| crystal | symmetry | case | functional | remark | result |
|---|---|---|---|---|---|
| CuAsS | - | (001)-cut slab, thickness of about 11 Å, with substitution of the outermost As by Bi | DFT (PBEsol) | - | near-Fermi-level density of states (DOS, window half-width ≈ 0.2 eV) 0.387 states/eV per atom |
| Si₃CGe₂(11-20) surface | P3m1 | 9.1-Å-thick slab | DFT-LDA | - | near-Fermi-level density of states (DOS, window half-width ≈ 0.2 eV) 0.166 states/eV per atom |
| CaPd₂As₂(100) surface | I4/mmm | 4.3-Å-thick slab | DFT-LDA | doubtful | near-Fermi-level density of states (DOS, window half-width ≈ 0.2 eV) 0.436 states/eV per atom |
| LiAuSn(11-20) surface | P6₃/mmc | 4.7-Å-thick slab | DFT (PBE) | - | near-Fermi-level density of states (DOS, window half-width ≈ 0.2 eV) 0.606 states/eV per atom |
| Ru₂Al₃ | - | (001)-cut slab, thickness of about 14 Å, with substitution of the outermost Al by Ti | DFT (PBE) | - | near-Fermi-level density of states (DOS, window half-width ≈ 0.2 eV) 0.608 states/eV per atom; DOS spin polarization near E_F 4.06 %; maximum spin magnetic moment on a single atom 0.190 μB |
| lacunar spinel GaTa₄Se₈(001) surface | - | 10.3-Å-thick slab | DFT (PBEsol) | - | near-Fermi-level density of states (DOS, window half-width ≈ 0.2 eV) 0.355 states/eV per atom |
| Au2In3Sn | R-3m | (10-11) surface, 4.0 Å film | r2SCAN meta-GGA | - | near-Fermi-level density of states (DOS, window half-width ≈ 0.2 eV) 0.560 states/eV per atom |
| W3Mo2 | Fmmm | - | r2SCAN meta-GGA | - | near-Fermi-level density of states (DOS, window half-width ≈ 0.2 eV) 0.471 states/eV per atom |
| PtNiGe₂ | Pmc2₁ | - | DFT (PBE) | - | near-Fermi-level density of states (DOS, window half-width ≈ 0.2 eV) 0.293 states/eV per atom |
| Ta₂NbC₂Si(110) surface | I4mm | 6.6-Å-thick slab | DFT (PBE) | - | near-Fermi-level density of states (DOS, window half-width ≈ 0.2 eV) 0.512 states/eV per atom |
| TaCu(11-20) surface | R-3m | 6.9-Å-thick slab | RPBE | doubtful | near-Fermi-level density of states (DOS, window half-width ≈ 0.2 eV) 0.813 states/eV per atom |
| NbC | - | (001)-cut slab, thickness of about 11 Å, with substitution of the outermost Nb by Ta | WC | - | near-Fermi-level density of states (DOS, window half-width ≈ 0.2 eV) 0.400 states/eV per atom |